DFT results

Compound  Space group  Case  Method  Remark  Result
delafossite CuLaO₂  -  under biaxial strain of -1.2% in the (0001) plane  PBEsol  -  lowest optical phonon at the zone centre (negative if imaginary) 115.1 cm⁻¹
Ti4GaSn  P-6m2  -4.5% biaxial strain in the (11-20) plane  HSE12s  -  lowest optical phonon at the zone centre (negative if imaginary) 110.4 cm⁻¹
chalcopyrite BeN₂Si  -  under biaxial strain of -1% in the (110) plane  PBEsol  -  lowest optical phonon at the zone centre (negative if imaginary) 434.3 cm⁻¹; mean lattice thermal conductivity at 300 K 201.2 W/(m K); lattice thermal conductivity across the c axis at 300 K 190.4 W/(m K); lattice thermal conductivity along the c axis at 300 K 222.7 W/(m K); mean lattice thermal conductivity at 300 K with a single isotope of each element 211.6 W/(m K)
AlMoTi  P6₃/mmc  -  PBEsol  -  lowest optical phonon at the zone centre (negative if imaginary) -31.78 cm⁻¹
Al₂BInN₄  P4̄2m  pressurized to 10 GPa  r2SCAN  -  lowest optical phonon at the zone centre (negative if imaginary) 217.0 cm⁻¹; mean lattice thermal conductivity at 300 K 62.56 W/(m K); lattice thermal conductivity across the c axis at 300 K 65.89 W/(m K); lattice thermal conductivity along the c axis at 300 K 55.91 W/(m K); mean lattice thermal conductivity at 300 K with a single isotope of each element 63.23 W/(m K)
Ge₂HfO₈Sn  Cmm2  -  PBEsol  -  lowest optical phonon at the zone centre (negative if imaginary) 84.89 cm⁻¹; mean electronic relative permittivity 4.698; mean lattice thermal conductivity at 300 K 12.85 W/(m K); mean lattice thermal conductivity at 300 K with a single isotope of each element 13.06 W/(m K); long-wavelength refractive index (mean over directions) 2.167
ScNb2Zn  P4/mmm  -  BEEF-vdW  -  lowest optical phonon at the zone centre (negative if imaginary) 144.1 cm⁻¹
CGeSi₅Sn  Pmm2  +6.75% shear deformation between [001] and [010]  PBEsol  -  lowest optical phonon at the zone centre (negative if imaginary) 65.05 cm⁻¹
CoMo  P4/mmm  under biaxial strain of -2% in the (001) plane  PET-OMat-S (machine-learned potential)  -  lowest optical phonon at the zone centre (negative if imaginary) 182.0 cm⁻¹
TiC  P-6m2  on the lattice of TiN  HISS  -  lowest optical phonon at the zone centre (negative if imaginary) 138.9 cm⁻¹
Ag₅Zn  P6̄m2  -  PET-MAD-S 1.6 (machine-learned potential)  -  lowest optical phonon at the zone centre (negative if imaginary) 36.48 cm⁻¹
CsF₆HgNa  P312  -  SevenNet-0 (machine-learned potential)  -  lowest optical phonon at the zone centre (negative if imaginary) 52.72 cm⁻¹
Ca₅O₆V  C2/m  [010] axis strained by +2%, remaining dimensions unchanged  MACE-MPA-0 (machine-learned potential)  not the ground state  lowest optical phonon at the zone centre (negative if imaginary) 170.4 cm⁻¹
AsLaRh  I4₁md  under biaxial strain of -1.5% in the (001) plane  r2SCAN  -  lowest optical phonon at the zone centre (negative if imaginary) 68.40 cm⁻¹
CuNNb₃  Pm3̄m  -  PBEsol  -  lowest optical phonon at the zone centre (negative if imaginary) 132.4 cm⁻¹
BiCl₆Li  P312  -  vdW-DF3-opt1  -  lowest optical phonon at the zone centre (negative if imaginary) 63.91 cm⁻¹